Computed values

[DFT-PBEsol] polar orthorhombic (Pca21) ZrO2 with N on 3.12% of the anion sites and H on 3.12% of the anion sites, stress-free, Zr32O60N2H2 cell, uniform polarization reversal with oxygen crossing the cation planes, through Pbcm (remark: not checked against measurements): transition-state energy for polarization switching, relative to the initial polar state = 138.1 meV per formula unit, relative energy of the reversed state (initial state = 0, dopants not redistributed) = 12.2 meV per formula unit, spontaneous polarization P_s (half the switched charge along c) = 65.6 μC/cm²
[DFT (r2SCAN)] regular near-interface Hf-O bond for (100)-oriented orthorhombic Hf0.5Zr0.5O2 on amorphous SiO2, 0.2 Å into the orthorhombic Hf0.5Zr0.5O2 from interface 1, total charge 0, reaction: among the atoms of Hf-O + HF, a step that breaks Zr-O, Hf-O, Hf-O, Hf-O, Si-O and F-H and forms Zr-O, Hf-O, Hf-O, Si-F and O-H (remark: one path at one site in one model; an end point may not be fully relaxed; the path dips below its end; not checked against measurements): final-state energy relative to the isolated neutral site and gas-phase HF = -0.53 eV
[rev-vdW-DF2] surface step HCl_ads → Cl_ads + H_ads on NbSi2(10-12) (Si-terminated) with 3.9 SiCl per nm² preadsorbed, slab cell with a surface area of 1.53 nm²: Cl-H bond length in the transition state (breaking bond) = 1.56 Å, absolute value of the transition-state imaginary frequency, frozen slab = 723 1/cm, Q_ads^TS (Bader, net) = -0.31 e, change in forward activation energy on including zero-point energy = -0.10 eV
[optB88-vdW//rev-vdW-DF2] O on tetragonal WSi2(112), Si-terminated and precovered with 9.6 O adatoms/nm², slab cell with a surface area of 1.24 nm² (remark: the same calculation in rev-vdW-DF2 missed its lab check on clean surfaces; the surface itself rearranges; the layer rearranges into a lower form than its reference; the layer has a lower arrangement that the search missed; the search may have missed a lower arrangement of the layer; may include a further rebuilding of the surface): formation energy referenced to gas-phase H2O and H2 = -1.66 eV
[r2SCAN ΔSCF] amorphous indium gallium zinc oxide with an atomic ratio of In:Ga:Zn = 5:1:3, In atom (neighbours O at 2.05, 2.13, 2.15, 2.17 and 2.38 Å; nearest metal Zn at 2.79 Å; 3.98 Å from the defect) at interstitial H (charge +1; as a hydroxyl; nearest metals Zn at 2.4 Å, Zn at 2.5 Å, Zn at 2.5 Å, In at 2.6 Å and In at 2.7 Å) (remark: not checked against measurements; a learned potential made the glass; the structure isn't a minimum in HSE06; includes a lasting rearrangement of the glass; without the cell's charged background, about 0.2 eV higher per unit of positive charge): indium 3d core-level binding energy minus its mean value in the film without defects = 0.23 eV
[r2SCAN molecular dynamics] initially bare Mo(110), then modified (added S: 3.6 per nm²), recoil ejection of S from the surface, kick along the outward normal to the S atom, which has 4 S-Mo bonds to the surface and is outermost, 0.84 nm² cell at 0 K (remark: this method missed its lab check on differences between elements' cohesive energies; from the kinematics of one elastic head-on hit from behind, so not a sputtering threshold): He ion energy required to give the threshold recoil in a head-on elastic collision = 17.4 eV, Ne ion energy required to give the threshold recoil in a head-on elastic collision = 7.25 eV, Ar ion energy required to give the threshold recoil in a head-on elastic collision = 6.96 eV, Kr ion energy required to give the threshold recoil in a head-on elastic collision = 8.59 eV, Xe ion energy required to give the threshold recoil in a head-on elastic collision = 10.9 eV, threshold electron energy for knock-on ejection = 92.1 keV
[ωB97M-V//r2SCAN+rVV10] AgCl(100) facet, reaction Ag* + PMe3(g) → Ag(PMe3)* at a top Ag atom (originally bonded to 4 Cl), 1.81 nm² slab cell (remark: not checked against measurements; the whole slab distorted, so it may not be the real surface): ΔE_rxn for the ligand-uptake step = -1.32 eV
[DFT (r2SCAN)] O vacancy near the a-Al2O3/ZnO(11-20) interface, interface 1, 5.5 Å into ZnO, 4×Zn coordination (remark: one site in one model; the same calculation in HSE06 missed its lab check): Fermi level position above the ZnO VBM where the stable charge state changes between +2 and 0 = 0.66 eV
[r2SCAN with HSE06 band edges] cubic SrTiO3 (space group Pm-3m), vanadium (V, which isn't a vacancy) on Sr's site, with the pure elements as reservoirs (remark: not checked against measurements): formation energy (E_F = E_g/2) = 1.91 eV, preferred defect charge q with the electron chemical potential at mid-gap = 3 e
[optB88-vdW//rev-vdW-DF2] reaction Rh(acac)(cod)* → Rh(CH3C(O)CHC(CH2)O)(cod)* + H* on Rh(211) precovered with 7.3 CO per nm², 1.78 nm² cell, acac: acetylacetonate, cod: 1,5-cyclooctadiene (remark: the same calculation in rev-vdW-DF2 missed its lab check on clean surfaces' barriers; the barrier may be too high, as the path starts above the reactants' lowest state): intrinsic activation energy of the surface step, from the adsorbed reactant = 0.94 eV, transition-state energy referenced to the vapor-phase reactant = -1.28 eV, coverage-induced shift of the transition-state energy from its clean-surface value, both relative to the gas phase = 1.68 eV
[r2SCAN molecular dynamics] bare TiN(100), one impact of a neutral 5 eV O atom, incident along the normal, on a line that passes 1.08 Å from N at the top and 1.12 Å from Ti 0.2 Å below the top, slab at 0 K, depths below the host's highest atom, negative above it (remark: the total energy wasn't well conserved; one trajectory, not a mean): E_kin of the slab at 44.6 fs = 2.56 eV, E_kin of the slab at 54.7 fs = 2.98 eV, E_kin of the slab at 81 fs = 4.86 eV, E_kin of the slab at 175.3 fs = 3.71 eV, E_kin of the slab at 263.5 fs = 4.38 eV, E_kin of the slab at 306 fs = 2.80 eV
[rev-vdW-DF2] atomic H adsorbed on Ru(0001) precovered with 1.9 cod per nm², 1.59 nm² cell, cod: 1,5-cyclooctadiene (remark: this method missed its lab check on clean surfaces): formation energy with H2(g) as the reference state = -0.50 eV
[HSE06+D3(BJ)] O dangling bond (backed by two Al) near the interface of amorphous Al2O3 on monolayer MoS2, 1.7 Å into the amorphous Al2O3 from interface 1, total charge 0, reaction: O-H + H′2 → O-H′ + HH′ (remark: one path at one site in one model; an end point may not be fully relaxed; the path dips below its start; not checked against measurements): E_a (forward) = 1.00 eV, reaction energy = -0.14 eV
[HSE06-D3(BJ)//r2SCAN+rVV10 with a ωB97M-V cluster correction] Si(110), with one F on each top Si atom, etch step (*Si)(*SiF)2SiF + F2(g) → (*Si)(*SiF)SiF2 + *SiF2 (F2 breaking the Si-Si chain bond), 1.25 nm² cell (remark: r2SCAN+rVV10 missed its lab check on barriers; a lower path may exist; for an etchant aimed at that atom, though a free one may go elsewhere; the molecule's second half may instead land elsewhere or escape): ΔE‡_rev = 7.39 eV
[hybrid DFT (HSE06)] HfO2-on-SiO2 dielectric stack on the (110) surface of silicon, O atom (bonded to 1 Si at 1.67 Å and 2 Hf at 2.13 to 2.29 Å; 2.3 Å from the defect's centre; 0.2 Å into the amorphous SiO2 from the SiO2/HfO2 interface nearest the channel's upper face) at an O vacancy (charge +2; 0.9 Å into the amorphous HfO2 from the SiO2/HfO2 interface nearest the channel's upper face) in a stack (remark: one small model of the interface; includes a wider rearrangement of the stack): oxygen partial atomic charge (IAO scheme, ground state) = -0.88 e
[DFT (r2SCAN)] amorphous In-Ga-Zn oxide (In:Ga:Zn = 2:3:1), O atom (bonded to 1 In and 2 Ga; 3.60 Å from the defect) at an O vacancy (charge +2; the missing O was bonded to 1 In and 2 Ga; nearest metals In at 2.0 Å, Ga at 2.3 Å, Ga at 2.5 Å, Ga at 3.5 Å and Ga at 3.7 Å) (remark: not checked against measurements; a learned potential made the glass; includes a lasting rearrangement of the glass; without the cell's charged background, about 0.2 eV higher per unit of positive charge; with the core hole its sign may differ): ΔE_B(O 1s, initial state) with respect to the pristine-film O average = -0.61 eV, defect-induced initial-state shift in the O 1s binding energy of the same atom = -0.38 eV